Computed values

rhombohedral C1 Mo1 N1 Ti1 (R3m, no. 160), pressurized to 7.5 GPa; r²SCAN+SOC; density of states within about 0.2 eV of the Fermi energy: 0.359 states/eV per atom
CuHg2AlS4 (I-4); r²SCAN+D3(BJ)-ATM; harmonic mean of the directional hole effective masses: 0.311 mₑ